DFT results

An ordered monolayer of the amine C4H11N (R-NH2 → RNH2*, R = butyl) on bare Cu(110) surface (coverage 4.46 molecules nm⁻², 2 per surface cell) was studied in optB88-vdW on rev-vdW-DF2 geometries (remark: not checked against measurements; noisy by about 0.05 eV), where its bare-substrate work function equals 4.74 eV.
An ordered monolayer of the thiol C6H5F9S (R-SH → RS* + ½ H2, R = 1H,1H,2H,2H-perfluorohexyl) on bare Au(111) surface (coverage 2.29 molecules nm⁻², 1 per surface cell) was studied in optB88-vdW on rev-vdW-DF2 geometries (remark: not checked against measurements; noisy by about 0.05 eV; without the herringbone reconstruction), where its bare-substrate work function equals 5.50 eV.
An ordered monolayer of the alkyne C6H10 (R-C≡CH → RCC* + ½ H2, R = butyl) on bare Al(111) surface (coverage 4.84 molecules nm⁻², 1 per surface cell) was studied in BEEF-vdW on rev-vdW-DF2 geometries (remark: not checked against measurements), where its bare-substrate work function equals 4.32 eV.
An ordered monolayer of the thiol C12H10S (R-SH → RS* + ½ H2, R = biphenyl-4-yl) on bare Ir(111) surface (coverage 4.49 molecules nm⁻², 2 per surface cell) was studied in r²SCAN+rVV10 on rev-vdW-DF2 geometries (remark: not checked against measurements), where its bare-substrate work function equals 5.64 eV.